- a single Cu adatom on Cu(111) with a quarter monolayer of N: r²SCAN+rVV10 (remark: not checked against measurements; the added element's arrangement is assumed) adatom migration barrier for hopping in the most favourable direction 0.890 eV
- single tungsten adatom on Ru(0001) whose surface layer is a quarter Al: RPBE (remark: not checked against measurements; the added element's arrangement is assumed) adatom migration barrier for hopping in the most favourable direction 1.448 eV
- single Ru adatom on a coherently strained Ag bilayer on a substrate of Mo(110): DFT (PBEsol) (remark: not checked against measurements; the added element's arrangement is assumed) adatom migration barrier for hopping in the most favourable direction 0.527 eV, adatom–substrate atom exchange barrier 0.813 eV